DFT results

compound, symmetry, functional, remark, net moment [μB per atom]
RbMn2AlO6, C2/m, r2SCAN+rVV10, the magnetic order is undecided, 0.6
Na₂C₂O₅, Amm2, HSE, -, 0.0
AgCaBr₃, P3̄m1, optB86b-vdW, -, 0.0
Zn₉Sm, P6/mmm, r2SCAN+rVV10, 4f moments left out, 0.0
WRh6Pt2Zn, C2/m, r²SCAN, -, 0.0
Sb3AsO6, P-1, r²SCAN, -, 0.0
Ti₃Bi₂La₂O₁₂, Fmm2, r²SCAN, -, 0.0
Ti₉N, C2/m, r²SCAN, -, 0.0
NdRbO₂, R3̄m, r²SCAN, 4f moments left out, 0.0
Rb3AuSn4, Pmmn, GGA-PBE, -, 0.0
Cr₂MoC₂, Pnma, GGA-PBE, -, 0.0
CuNa₄F₆, P1̄, HSE, -, 0.1